First-principles data

formula	space group	theory	result
Cu2GeF8	C2/m	r²SCAN+U+rVV10	largest spin magnetic moment in an atom-centered sphere 0.79 μB
MnAu4Zn2	I4/mmm	r2SCAN	largest spin magnetic moment in an atom-centered sphere 4.12 μB
Sr5FeTi4O15	C2/m	r²SCAN+U	largest spin magnetic moment in an atom-centered sphere 3.33 μB
CoO(SO4)	C2/c	r²SCAN+U	largest spin magnetic moment in an atom-centered sphere 2.26 μB; total energy of the lowest non-AM ordering minus that of the lowest AM ordering -2.7 meV per magnetic atom
SrMnF4	I41/a	r²SCAN+U	largest spin magnetic moment in an atom-centered sphere 4.17 μB
RbLiOs2O8	C2/m	r2SCAN	largest spin magnetic moment in an atom-centered sphere 0.29 μB
TaMnPt14	P4/mmm	r2SCAN	largest spin magnetic moment in an atom-centered sphere 4.06 μB
Fr2YbAgCl6	Fm-3m	r²SCAN+rVV10	largest spin magnetic moment in an atom-centered sphere 0.79 μB
TlAgScCl6	C2	r²SCAN+rVV10	largest spin magnetic moment in an atom-centered sphere 0.36 μB
Sr2Y2Cu2O7	Ima2	r²SCAN+U	largest spin magnetic moment in an atom-centered sphere 0.60 μB; average spin splitting in the highest 1 eV of occupied states 0.004 eV; mean spin-splitting energy over the first 1 eV of the unoccupied bands 0.00 eV; total energy of the lowest non-AM ordering minus that of the lowest AM ordering 0.0 meV per magnetic atom
MgFeVMo3O14	P21	r²SCAN+U	largest spin magnetic moment in an atom-centered sphere 3.98 μB; average spin splitting in the highest 1 eV of occupied states 0.009 eV; mean spin-splitting energy over the first 1 eV of the unoccupied bands 0.004 eV; total energy of the lowest non-AM ordering minus that of the lowest AM ordering -0.2 meV per magnetic atom
WCrB2	Amm2	r2SCAN	largest spin magnetic moment in an atom-centered sphere 1.53 μB